DFT results

DFT (PBEsol) predicts that elemental potassium (Im-3m, cubic) has a density of 0.939 g/cm³. In experiments on it, the density is 0.86 g/cm³ (bcc). DFT (PBEsol) predicts that rock-salt indium monoarsenide (-0.8% uniaxial strain along [110]) has a density of 6.991 g/cm³, a mean nearest-neighbour distance of 2.823 Å, a shortest center-to-vertex distance in the In coordination polyhedron of 2.823 Å, a distance from indium to the furthest atom in its first coordination sphere of 2.828 Å and an average strain perpendicular to the loading direction of 0.264 %. Experimentally, unstrained InAs (F-43m) has a density of 5.66 g/cm³ (300 K).